{"compound": "CsPbBr2Cl", "space_group": "Cmcm, orthorhombic", "method": "r2SCAN with spin–orbit coupling", "valence spin splitting [meV]": 0.00, "valence spin splitting coefficient α [eV Å]": 0.00, "conduction spin splitting [meV]": 0.00, "conduction spin splitting coefficient α [eV Å]": 0.00}
{"compound": "Ba2ZnAsP", "space_group": "Pmmn, orthorhombic", "method": "r2SCAN with spin–orbit coupling", "valence spin splitting [meV]": 0.00, "valence spin splitting coefficient α [eV Å]": 0.00, "conduction spin splitting [meV]": 0.00, "conduction spin splitting coefficient α [eV Å]": 0.00}
{"compound": "Rb2AgGaF6", "space_group": "Fm-3m, cubic", "method": "r2SCAN with spin–orbit coupling", "valence spin splitting [meV]": 0.00, "valence spin splitting coefficient α [eV Å]": 0.00, "conduction spin splitting [meV]": 0.00, "conduction spin splitting coefficient α [eV Å]": 0.00}
{"compound": "C13H10Br2FNO", "space_group": "P-1, triclinic", "method": "r2SCAN with spin–orbit coupling", "valence spin splitting [meV]": 0.00, "valence spin splitting coefficient α [eV Å]": 0.00, "conduction spin splitting [meV]": 0.00, "conduction spin splitting coefficient α [eV Å]": 0.00}
{"compound": "C7H6FNS", "space_group": "P-1", "method": "r2SCAN with spin–orbit coupling", "valence spin splitting [meV]": 0.00, "valence spin splitting coefficient α [eV Å]": 0.00, "conduction spin splitting [meV]": 0.00, "conduction spin splitting coefficient α [eV Å]": 0.00}
{"compound": "RbCeAgS3", "space_group": "Cmcm, orthorhombic", "method": "r2SCAN with spin–orbit coupling", "valence spin splitting [meV]": 0.00, "valence spin splitting coefficient α [eV Å]": 0.00, "conduction spin splitting [meV]": 0.00, "conduction spin splitting coefficient α [eV Å]": 0.00}
{"compound": "Ba9La2S12", "space_group": "C2/m, monoclinic", "method": "r2SCAN with spin–orbit coupling", "valence spin splitting [meV]": 0.00, "valence spin splitting coefficient α [eV Å]": 0.00, "conduction spin splitting [meV]": 0.00, "conduction spin splitting coefficient α [eV Å]": 0.00}
{"compound": "K2Li2GeO4", "space_group": "P-1, triclinic", "method": "r2SCAN with spin–orbit coupling", "valence spin splitting [meV]": 0.00, "valence spin splitting coefficient α [eV Å]": 0.00, "conduction spin splitting [meV]": 0.00, "conduction spin splitting coefficient α [eV Å]": 0.00}
{"compound": "NaSr2Cd2Sb3", "space_group": "Pnma, orthorhombic", "method": "r2SCAN with spin–orbit coupling", "valence spin splitting [meV]": 0.00, "valence spin splitting coefficient α [eV Å]": 0.00, "conduction spin splitting [meV]": 0.00, "conduction spin splitting coefficient α [eV Å]": 0.00}
{"compound": "Ta9O21(AsO4)", "space_group": "I-4", "method": "r2SCAN with spin–orbit coupling", "valence spin splitting [meV]": 3, "conduction spin splitting [meV]": 0.00}
{"compound": "Li8PdO6", "space_group": "R-3, rhombohedral", "method": "r2SCAN with spin–orbit coupling", "valence spin splitting [meV]": 0.00, "valence spin splitting coefficient α [eV Å]": 0.00, "conduction spin splitting [meV]": 0.00, "conduction spin splitting coefficient α [eV Å]": 0.00}
{"compound": "C2H8AuClN4S2", "space_group": "C2/c, monoclinic", "method": "r2SCAN with spin–orbit coupling", "valence spin splitting [meV]": 0.00, "valence spin splitting coefficient α [eV Å]": 0.00, "conduction spin splitting [meV]": 0.00, "conduction spin splitting coefficient α [eV Å]": 0.00}
{"compound": "Al7Se10", "space_group": "R32, rhombohedral", "method": "r2SCAN with spin–orbit coupling", "valence spin splitting [meV]": 28, "conduction spin splitting [meV]": 13}
{"compound": "HgV2O2F8", "space_group": "P-1, triclinic", "method": "r2SCAN with spin–orbit coupling", "valence spin splitting [meV]": 0.00, "valence spin splitting coefficient α [eV Å]": 0.00, "conduction spin splitting [meV]": 0.00, "conduction spin splitting coefficient α [eV Å]": 0.00}
{"compound": "CaZr2F10", "space_group": "C2/c", "method": "r2SCAN with spin–orbit coupling", "valence spin splitting [meV]": 0.00, "valence spin splitting coefficient α [eV Å]": 0.00, "conduction spin splitting [meV]": 0.00, "conduction spin splitting coefficient α [eV Å]": 0.00}
{"compound": "Ca5Ti2N6", "space_group": "C2/c", "method": "r2SCAN with spin–orbit coupling", "valence spin splitting [meV]": 0.00, "valence spin splitting coefficient α [eV Å]": 0.00, "conduction spin splitting [meV]": 0.00, "conduction spin splitting coefficient α [eV Å]": 0.00}
{"compound": "RbAgBe2F6", "space_group": "C2/c, monoclinic", "method": "r2SCAN with spin–orbit coupling", "valence spin splitting [meV]": 0.00, "valence spin splitting coefficient α [eV Å]": 0.00, "conduction spin splitting [meV]": 0.00, "conduction spin splitting coefficient α [eV Å]": 0.00}
{"compound": "La2OS2", "space_group": "Pnma, orthorhombic", "method": "r2SCAN with spin–orbit coupling", "valence spin splitting [meV]": 0.00, "valence spin splitting coefficient α [eV Å]": 0.00, "conduction spin splitting [meV]": 0.00, "conduction spin splitting coefficient α [eV Å]": 0.00}
{"compound": "LaMgB3O7", "space_group": "Cmme, orthorhombic", "method": "r2SCAN with spin–orbit coupling", "valence spin splitting [meV]": 0.00, "valence spin splitting coefficient α [eV Å]": 0.00, "conduction spin splitting [meV]": 0.00, "conduction spin splitting coefficient α [eV Å]": 0.00}
{"compound": "RbSrZnBr5", "space_group": "C2/c", "method": "r2SCAN with spin–orbit coupling", "valence spin splitting [meV]": 0.00, "valence spin splitting coefficient α [eV Å]": 0.00, "conduction spin splitting [meV]": 0.00, "conduction spin splitting coefficient α [eV Å]": 0.00}
{"compound": "NaAg3O2", "space_group": "Ibam, orthorhombic", "method": "r2SCAN with spin–orbit coupling", "valence spin splitting [meV]": 0.00, "valence spin splitting coefficient α [eV Å]": 0.00, "conduction spin splitting [meV]": 0.00, "conduction spin splitting coefficient α [eV Å]": 0.00}
{"compound": "LiCaIrH6", "space_group": "F-43m", "method": "r2SCAN with spin–orbit coupling", "valence spin splitting [meV]": 39, "conduction spin splitting [meV]": 0.00, "conduction spin splitting coefficient α [eV Å]": 0.14}
{"compound": "CaH4I2O10·4H2O", "space_group": "C2/c, monoclinic", "method": "r2SCAN with spin–orbit coupling", "valence spin splitting [meV]": 0.00, "valence spin splitting coefficient α [eV Å]": 0.00, "conduction spin splitting [meV]": 0.00, "conduction spin splitting coefficient α [eV Å]": 0.00}
{"compound": "C24H16Cl4Hg2N6", "space_group": "P-1", "method": "r2SCAN with spin–orbit coupling", "valence spin splitting [meV]": 0.00, "valence spin splitting coefficient α [eV Å]": 0.00, "conduction spin splitting [meV]": 0.00, "conduction spin splitting coefficient α [eV Å]": 0.00}